Calculated properties

1. MgSc3H6 (space group P-3m1, #164): r2SCAN meta-GGA mass per unit volume 2.62 g/cm3, energy relative to competing phases 29 meV atom⁻¹, atomization energy per atom 3.43 eV/atom, DOS at the Fermi level 0.23 per eV per atom
2. AlNi3Zn2O8 (space group P-1, #2): r2SCAN+U mass per unit volume 5.64 g/cm3
3. Co2Fe3MnSi2 (space group P-4m2, #115): DFT (PBE) formation energy from the elements -0.36 eV/atom
4. Bi2Sn5I10 (space group R-3m): r2SCAN+rVV10 formation energy from the elements -0.45 eV/atom
5. Zr3CuS6 (space group P-31m, #162), non-spin-polarized: r2SCAN+rVV10 formation energy from the elements -1.58 eV/atom
6. Fe3GeH (space group Pm-3m, #221): DFT (PBE) total magnetic moment per atom 1.07 μB/atom
7. Ni8H (space group P-3m1, #164), double counting: fixed, kelvin: 600: PBEsol+DMFT at 600 K with a fixed double counting, paramagnetic DMFT-calculated electronic gap of the paramagnet 0.0 eV, ratio of the DMFT effective mass to the band mass 2.0, electronic specific heat coefficient γ per formula unit from dynamical mean-field theory 159.6 mJ/(mol K²), largest long-time local moment (z component, paramagnetic DMFT) 0.3 μ_B, maximum root-mean-square z component of the instantaneous local moment in DMFT 1.05 μ_B
8. NbPmBa2O6 (space group I4/m, #87): r2SCAN meta-GGA mass per unit volume 6.43 g/cm3, energy relative to competing phases -39 meV atom⁻¹
9. NiCoFe4As6 (space group P2_1/m, #11): r2SCAN meta-GGA mean atomic volume 13.9 Å³ per atom
10. AlBe2CN (space group Pnma, #62): r2SCAN meta-GGA mean atomic volume 8.4 Å³ per atom
11. HfCu3Te3I (space group R3m, #160): r2SCAN+rVV10 mean atomic volume 27.0 Å³ per atom
12. Mo2Li3N4 (space group R-3m, #166): r2SCAN meta-GGA formation energy from the elements -0.75 eV/atom